Calculated properties

Ni<sub>2</sub>Pt<sub>4</sub>Al<sub>2</sub>H [Pm, No. 6]
functional: r2SCAN
density: 14.21 g/cm³
cohesive energy: 5.16 eV/atom
states at Fermi level: 0.422 per eV per atom

CeRuB2 [Pnma]
functional: PBE
volume: 12.9 Å³/atom

TaO(PO<sub>4</sub>) [P4/n, No. 85]
functional: r2SCAN
mean surface energy of the equilibrium shape: 1.05 J/m²
share of the equilibrium shape on its main form of face: 51 %
flatness of the equilibrium shape: 2.25
elongation of the equilibrium shape: 1
sphericity of the equilibrium shape: 0.79
formation energy of a 5 nm particle: -2.674 eV per atom

Tl<sub>2</sub>C<sub>2</sub>O<sub>5</sub> [C2/c, No. 15]
functional: evGW0 from PBE
least direct gap by evGW0: 5.71 eV